{"compound": "cobalt metastannate", "space_group": "R-3", "system": "compare: mixture", "method": "RPBE against the same mixture", "E_RPBE(compound) − E_RPBE(competing-phase mixture) [meV atom⁻¹]": 144}